Computed values

Calculations on a-In22.2Ge9.6Sn5.2O63 with r2SCAN+rVV10 (remark: a learned potential made the glass; this method failed its lab check; its conductivities tend to be low) yield a κAF(300 K) of 0.754 W/m·K and a thermal diffusivity κ/(ρc) at 300 K of 0.307 mm²/s.
With r2SCAN+rVV10, we obtain for a-Si0.147C0.853:H (32 at.% H, 2.470 g/cm3) (remark: a learned potential made the glass; the glass is under strong stress; this method failed its lab check; its conductivities tend to be low) a κAF(300 K) of 1.18 W/m·K and a thermal diffusivity κ/(ρc) at 300 K of 0.574 mm²/s.